r2SCAN predicts that In2O3 in Ia-3 (bixbyite structure, shear on (011) along [1-11], other stress components relaxed) has a normal strain εn across the shear plane at γ = 21% of -0.6 %, a normal strain εn across the shear plane at γ = 24.5% of -0.4 % and a normal strain εn across the shear plane at γ = 28% of 0.1 %.